Computed values

At the r2SCAN meta-GGA level, La3Ni4Al7 [C2/m] shows an E_form of -0.51 eV/atom. At the r2SCAN+rVV10 level, Sr4AsPCl2 [P2/m] shows an E_form of -1.98 eV/atom. At the r2SCAN meta-GGA level, orthorhombic Ge2 Pt1 [Cmce] shows an E_form of -0.24 eV/atom. According to r2SCAN+rVV10, cubic Bi1 Hg1 In2 [Fm-3m] has an E_form of 0.00 eV/atom. At the r2SCAN meta-GGA level, Sm3Sb5O12 [I-43m] shows an E_form of -2.38 eV/atom. According to r2SCAN meta-GGA, orthorhombic Au1 Si2 Y1 [Cmcm] has an E_form of -0.59 eV/atom. According to r2SCAN meta-GGA, TiP2 [I4/mcm] has an E_form of -0.85 eV/atom. According to r2SCAN+rVV10, monoclinic C10H19Br2N3 [P21] has an E_form of -0.21 eV/atom. At the r2SCAN+U level, CaLa3Mn4O12 [Pm] shows an E_form of -2.91 eV/atom. At the r2SCAN+rVV10 level, Ca2YScTe4 [P2/m] shows an E_form of -1.65 eV/atom. According to r2SCAN+rVV10, monoclinic Hg1 I2 Pb2 S2 [C2/m] has an E_form of -0.58 eV/atom. At the r2SCAN meta-GGA level, orthorhombic K3 Mo1 N3 [Cmcm] shows an E_form of -0.53 eV/atom. According to r2SCAN+rVV10, monoclinic Ni1 S1 Tl1 [P21/c] has an E_form of -0.35 eV/atom. At the r2SCAN meta-GGA level, hexagonal Pd6 Sb1 Sn2 [P-62m] shows an E_form of -0.50 eV/atom. According to r2SCAN meta-GGA, hexagonal Rh2 Sn1 Y1 [P63/mmc] has an E_form of -0.78 eV/atom. At the r2SCAN meta-GGA level, tetragonal Ga3 La2 Mg1 Rh4 [P-4m2] shows an E_form of -0.82 eV/atom. At the r2SCAN meta-GGA level, Sc2FeIn8 [P4/mmm] shows an E_form of -0.26 eV/atom. According to r2SCAN meta-GGA, monoclinic Fe3 Ni1 [P2/m] has an E_form of -0.04 eV/atom. At the r2SCAN+rVV10 level, Rb2CeThSe4 [P2/m] shows an E_form of -1.89 eV/atom. At the r2SCAN meta-GGA level, monoclinic Ag4 Ge2 Sr3 [C2/m] shows an E_form of -0.39 eV/atom. At the r2SCAN meta-GGA level, Na6Au2Ga [R-3m] shows an E_form of -0.21 eV/atom. According to r2SCAN+U, orthorhombic Ca2 Mn1 O4 [Pbam] has an E_form of -2.74 eV/atom. According to r2SCAN meta-GGA, Pb3CuGe5O14 [C2/c] has an E_form of -1.61 eV/atom. According to r2SCAN meta-GGA, La2Pt3Zn4In [P-4m2] has an E_form of -0.79 eV/atom.